Simulation summary

According to r2SCAN, trigonal HfZrZn2Ga2 [No. 164] has an average partial charge on hafnium by Bader partitioning of 1.32 e, an average partial charge on zirconium by Bader partitioning of 1.34 e, an average partial charge on zinc by Bader partitioning of -0.52 e and an average partial charge on gallium by Bader partitioning of -0.81 e.
At the r2SCAN level, tetragonal SrCa19 [No. 123] shows a modulus of rigidity of 8.9 GPa, an E-modulus of 22.9 GPa, a Poisson coefficient of 0.28, a crystallographic density Dx of 1.61 g/cm³, an incompressibility K of 17.5 GPa and a Ranganathan–Ostoja-Starzewski anisotropy index of 3.5.